Computed values

PBE0-D3(BJ)/SMD//B3LYP-D4 with 12 explicit outer waters run on aqueous Cl⁻ association ([Cd(H₂O)₇]²⁺ + Cl⁻ = [CdCl(H₂O)₅]⁺ + 2 H₂O) (remark: the same calculation in ωB97M-V/SMD missed its lab check; the method's mean absolute error on like measurements is 2.2 log units) finished: log10 K_assoc at T = 25 °C = 5.1
r²SCAN with semicore states run on amorphous phase of In-Ga-Zn-O with 1:3:2 cation stoichiometry, O atom (bonded to 2 In and 1 Zn at 1.93 to 2.12 Å), pristine, quenched model 3 (remark: such values missed their lab check; a learned potential made the glass) finished: ¹⁷O NMR quadrupolar coupling parameter C_Q = 4.89 MHz
HSE06-D3(BJ)//r²SCAN+rVV10 run on otherwise H-covered Ge(001)-2×1, reaction H* + Cl* → HCl(g) (recombinative desorption) at the two atoms of one dimer (Ge-H and Sn-Cl), 2.56 nm² cell (remark: not checked against measurements) finished: reaction energy to the separated products = 1.91 eV, ΔE_rxn (adsorbed products, before desorption) = 1.63 eV, product desorption energy = 0.28 eV
DD-r²SCAN run on bixbyite In2O3 (Ia-3), P on O's site, net spin 1 μB at charge +4 and 0 μB at charge +3 (remark: it has rearranged away from the named sites; one charge is never the lowest (negative U)) finished: mass-weighted displacement ΔQ between charge states +4 and +3 = 8.24 amu^½ Å, largest atom displacement on changing charge state, +4/+3 = 0.69 Å